When the gold gallium sulfide AuGaS<sub>2</sub> (P3m1, no. 156) is calculated with DFT-LDA, the calculated bandgap energy is 0.00 eV.

When Lu<sub>3</sub>Si<sub>2</sub>F (P-4m2, no. 115) is calculated with r2SCAN meta-GGA, the DOS within ~0.2 eV of E<sub>F</sub> is 0.801 states/eV per atom.

We ran PBE+D3(BJ) on WSSe (P-3m1) and found that its mean atomic volume is 18.6 Å3/atom.

When W2MoSi6 (C222) (-0.5% uniaxial strain along [001]) is calculated with WC (remark: doubtful: it includes the strain energy of another functional's geometry), the strain energy is 0.422 meV per atom.

We ran DFT (PBEsol) on Ge<sub>5</sub>Si<sub>2</sub>C (P3m1, no. 156) (uniaxial strain ∥ [11-20]: +3%, transverse dimensions constant) and found that its calculated bandgap energy is 0.00 eV.

When AgCuHgI4 (P222) is calculated with PBE+D3, the lowest zone-center optical phonon frequency (negative if imaginary) is -75.78 cm^-1.

We ran AM05 on the strontium niobium zirconium oxide Sr<sub>2</sub>NbZrO<sub>6</sub> (P4/mmm, no. 123) (P = 10 GPa) and found that its DOS within ~0.2 eV of E<sub>F</sub> is 0.193 states/eV per atom.

When the rubidium thallium fluoride RbTlF<sub>4</sub> (P4/mbm, no. 127) is calculated with LAK (remark: doubtful: it includes the strain energy of another functional's geometry), the formation energy is -2.41 eV/atom.

When K2SbNbO6 (Pmm2) is calculated with DFT (PBEsol), the mean atomic volume is 12.6 Å3/atom.

When Mg2GeSiO6 (R3) is calculated with rigid-ion Morse (force field), the elastic constant C<sub>44</sub> is 63.84 GPa, the ν<sub>H</sub> is 0.302, the polycrystalline longitudinal elastic wave velocity v<sub>l</sub> is 8.564 km/s, the isotropic aggregate V<sub>S</sub> is 4.559 km/s and the elastic Debye temperature θ<sub>D</sub> is 714.1 K.

When fluorite-type PtSn2 (Fm-3m) (-2.4% biaxial strain in the (001) plane) is calculated with PET-OMat-S (machine-learned potential), the strain energy is 7.480 meV per atom and the mean in-plane normal stress in the tension-positive convention is -2.340 GPa.

When lutetium stannate (Lu<sub>2</sub>Sn<sub>2</sub>O<sub>7</sub>) (C2/m, no. 12) is calculated with DFT (PBEsol), the isotropic aggregate V<sub>S</sub> is 2.317 km/s and the elastic Debye temperature θ<sub>D</sub> is 311.8 K.

We ran RPBE on InGaAl2O6 (R3) (+2% uniaxial strain along [0001]) and found that its strain energy is 3.441 meV per atom and its axial stress under uniaxial loading (tensile positive) is 5.314 GPa.

When InGaAlP3 (Imm2) (+3% biaxial strain in the (001) plane, other dimensions held) is calculated with DFT (PBEsol) (remark: doubtful), the mean clamped-ion dielectric constant is 10.52 and the orientationally averaged refractive index in the long-wavelength limit is 3.244.

When HfFe<sub>6</sub>Ga<sub>6</sub> intermetallic (Immm, no. 71) (under biaxial strain of +1.5% in the (001) plane) is calculated with DFT-LDA, the DOS within ~0.4 eV of E<sub>F</sub> is 0.686 states/eV per atom, the spin polarization near E<sub>F</sub> is -27.50 %, the largest local spin magnetic moment μ<sub>spin</sub> is 1.685 Bohr magnetons, the strain energy is 5.872 meV per atom and the mean in-plane normal stress in the tension-positive convention is 4.993 GPa.

When the cadmium zinc chloride CdZnCl<sub>4</sub> (C2/m, no. 12) (+4.5% shear deformation between [010] and [001]) is calculated with LDA (VWN), the calculated minimum direct energy gap is 3.486 eV.